Calculated properties

monoclinic HfO2 (space group P21/c), interstitial N, net spin 1 μB at charge 0 and 0 μB at charge -1 / DD-r2SCAN (remark: the host also self-traps holes; such values missed their lab check) / emission width at 0 K (hole capture at charge -1): 0.55 eV